Simulation summary

* GeSi (#156), ε_biax = +1.6% in the (0001) plane: PBE E(ε) − E(0) 6.327 meV atom⁻¹, average in-plane stress (tensile positive) 2.808 GPa
* Zn2HfSnO6 (P21/c), +3% biaxial strain in the (010) plane: MACE-MPA-0 (machine-learned potential) E(ε) − E(0) 19.05 meV atom⁻¹, average in-plane stress (tensile positive) 8.524 GPa
* Na4LiF5 (I4/mmm), -2% biaxial strain in the (001) plane: PET-MAD-S 1.6 (machine-learned potential) E(ε) − E(0) 4.144 meV atom⁻¹, average in-plane stress (tensile positive) -3.049 GPa
* C₅Si₄Sn (#160), ε_biax = -0.5% in the (0001) plane: SevenNet-l3i5 (machine-learned potential) E(ε) − E(0) 0.918 meV atom⁻¹, average in-plane stress (tensile positive) -2.532 GPa
* Pb2NbZrO6 (P4/mmm), -1% biaxial strain in the (001) plane: CHGNet 0.3.0 (machine-learned potential) E(ε) − E(0) 2.643 meV atom⁻¹, average in-plane stress (tensile positive) -2.878 GPa
* BiFe₂O₆Ti (#146), ε_biax = +1% in the (0001) plane: CHGNet 0.3.0 (machine-learned potential) E(ε) − E(0) 1.514 meV atom⁻¹, average in-plane stress (tensile positive) 2.003 GPa
* Ge₃Ni₄Si (#6), under +2.4% shear between [001] and [010]: PET-OMat-S (machine-learned potential) E(ε) − E(0) 1.708 meV atom⁻¹, shear stress component 1.726 GPa
* niobium monophosphide (NbP) (#109), uniaxial strain ε = -3% along [110]: PBEsol E(ε) − E(0) 18.02 meV atom⁻¹, uniaxial stress σ (positive in tension) -12.43 GPa
* NaZnF3 (Pnma), +3% biaxial strain in the (001) plane, other dimensions held: r²SCAN E(ε) − E(0) 10.26 meV atom⁻¹, average in-plane stress (tensile positive) 4.991 GPa
* AgNi (#166), uniaxial strain ∥ [0001]: +1.5%, transverse dimensions constant: EAM (force field) E(ε) − E(0) 2.002 meV atom⁻¹, uniaxial stress σ (positive in tension) 2.920 GPa
* WMoAl10 (P312), +1% uniaxial strain along [1-100]: PET-MAD-S 1.6 (machine-learned potential) E(ε) − E(0) 0.858 meV atom⁻¹, uniaxial stress σ (positive in tension) 1.818 GPa
* W6RhPt (P4/mmm), +1% biaxial strain in the (001) plane: MACE-MPA-0 (machine-learned potential) E(ε) − E(0) 2.051 meV atom⁻¹, average in-plane stress (tensile positive) 2.037 GPa
* Br₂CsIPb (#123), ε_biax = -0.8% in the (100) plane: PBE+D3 E(ε) − E(0) 0.976 meV atom⁻¹, average in-plane stress (tensile positive) -0.441 GPa
* In3Sb2As (P3m1), +1.5% shear strain between [0001] and [11-20]: SevenNet-0 (machine-learned potential) E(ε) − E(0) 0.290 meV atom⁻¹, shear stress component 0.181 GPa
* Cu2ZnGeTe4 (I-42m), +2% biaxial strain in the (100) plane: PET-OMat-S (machine-learned potential) E(ε) − E(0) 3.876 meV atom⁻¹, average in-plane stress (tensile positive) 1.096 GPa
* Co₆MoTa (#123), (001) in-plane biaxial strain of +4.5%, no out-of-plane cell relaxation: MACE-MPA-0 (machine-learned potential) E(ε) − E(0) 68.53 meV atom⁻¹, average in-plane stress (tensile positive) 18.27 GPa
* AlGaTi₂ (#65), ε_biax = +0.75% in the (100) plane: PET-OMat-S (machine-learned potential) E(ε) − E(0) 1.063 meV atom⁻¹, average in-plane stress (tensile positive) 1.442 GPa
* TiO2 (P6222), -4.5% biaxial strain in the (11-20) plane, other dimensions held: Buckingham (force field) E(ε) − E(0) 44.75 meV atom⁻¹, average in-plane stress (tensile positive) -7.810 GPa
* C15 Mo₂Zr, uniaxial strain ε = -1.6% along [110]: EAM (force field) E(ε) − E(0) 3.563 meV atom⁻¹, uniaxial stress σ (positive in tension) -3.970 GPa
* WMoS2Se2 (P3m1), +2% uniaxial strain along [11-20]: GFN1-xTB (tight binding) E(ε) − E(0) 3.390 meV atom⁻¹, uniaxial stress σ (positive in tension) 2.905 GPa
* L12 scandium trialuminide, ε_biax = -0.75% in the (001) plane: PET-OMat-S (machine-learned potential) E(ε) − E(0) 1.179 meV atom⁻¹, average in-plane stress (tensile positive) -1.477 GPa
* Ge₇Si₄Sn (#156), (0001) in-plane biaxial strain of +3%, no out-of-plane cell relaxation: LDA E(ε) − E(0) 22.18 meV atom⁻¹, average in-plane stress (tensile positive) 5.074 GPa
* Fe₆Ge₃LuSi₃ (#187), uniaxial strain ε = +1.6% along [0001]: SevenNet-l3i5 (machine-learned potential) E(ε) − E(0) 3.508 meV atom⁻¹, uniaxial stress σ (positive in tension) 5.268 GPa
* BaO₆SrZr₂ (#123), ε_biax = +1.2% in the (001) plane: r²SCAN E(ε) − E(0) 4.385 meV atom⁻¹, average in-plane stress (tensile positive) 4.212 GPa
* AuIn₂Sn₂ (#15), uniaxial strain ε = +3.6% along [001]: PET-OMat-S (machine-learned potential) E(ε) − E(0) 2.927 meV atom⁻¹, uniaxial stress σ (positive in tension) 1.019 GPa
* SnSi3 (P-3m1), -0.5% biaxial strain in the (10-10) plane: PET-OMat-S (machine-learned potential) E(ε) − E(0) 0.624 meV atom⁻¹, average in-plane stress (tensile positive) -0.795 GPa
* S₂SeZn₃ (#119), (001) in-plane biaxial strain of -1.5%, no out-of-plane cell relaxation: Stillinger-Weber (force field) E(ε) − E(0) 5.500 meV atom⁻¹, average in-plane stress (tensile positive) -2.964 GPa
* Au₂P₂Pb (#63), ε_biax = -0.75% in the (001) plane: PET-OMAD-S (machine-learned potential) E(ε) − E(0) 1.325 meV atom⁻¹, average in-plane stress (tensile positive) -1.376 GPa
* C₂SiZr (#156), (0001) in-plane biaxial strain of +2%, no out-of-plane cell relaxation: PBE E(ε) − E(0) 11.28 meV atom⁻¹, average in-plane stress (tensile positive) 6.595 GPa
* CuPt-ordered AlInP₂, uniaxial strain ε = +2.25% along [112̄0]: GFN1-xTB (tight binding) E(ε) − E(0) 2.908 meV atom⁻¹, uniaxial stress σ (positive in tension) 1.741 GPa
* CdO₄Zn₃ (#6), ε_biax = -1.5% in the (001) plane: PET-MAD-S 1.6 (machine-learned potential) E(ε) − E(0) 2.699 meV atom⁻¹, average in-plane stress (tensile positive) -2.227 GPa
* Cd2ZnTe3 (Imm2), +1.5% uniaxial strain along [001], other dimensions held: bond-order (force field) E(ε) − E(0) 1.329 meV atom⁻¹, uniaxial stress σ (positive in tension) 0.887 GPa